{"compound": "Si(100)-(2×1), with one H on each dimer atom", "system": "band of the skeletal bend at N bonded to two C and Hf (mixed with the skeletal bend at Hf bonded to three N and Si; Hf-N stretch of N bonded to two C and Hf; the lower in wavenumber of 2 such; one mode per cell) at the reacting site after the step Si-H* + Hf(NEtMe)4 → Si-Hf(NEtMe)3* + HNEtMe, 1.2 nm² cell", "method": "r²SCAN+rVV10", "remark": "not checked against measurements; this method's intensities are noisy on Si and Ge, and weak ones by twofold or more; the product may have lower forms", "infrared intensity I⊥ (per cell, field perpendicular to the surface plane) [km/mol]": 1.5}
{"compound": "a-SiO₂ (4.1 OH/nm²)", "system": "band of the antisymmetric Si-O stretch of O bonded to two Si (mixed with the rock of CH3 bonded to N; one mode per cell) at the reacting site after the step O-H* + SiMe3(NMe2) → O-SiMe2(NMe2)* + CH4, 1.5 nm² supercell", "method": "r²SCAN+rVV10", "remark": "not checked against measurements; one small patch, and a learned potential made the glass; noisy force constants; the product may have lower forms", "infrared intensity I⊥ (per cell, field perpendicular to the surface plane) [km/mol]": 210}